Calculated properties

Compound & Case & Functional & Remark & ¹¹⁵In C_Q [MHz] \\
\hline
a-InGaZnO4 model prepared by cooling at 3 K/ps & In atom (bonded to 6 O; 3.77 Å from the defect) at an O vacancy holding one H (charge +1; as H on metal; the missing O was bonded to 2 Ga and 1 Zn; nearest metals Ga at 1.8 Å, Ga at 2.0 Å, Zn at 2.7 Å, Zn at 2.9 Å and Zn at 3.2 Å) & LAK on r2SCAN geometries & such values missed their lab check, which had only other elements; a learned potential made the glass & -198 \\